Computed values

When Sr2Ni6Sn (space group C2/m) is calculated with r²SCAN, the average bond length from Ni to its 9 closest atoms is 2.691 angstrom.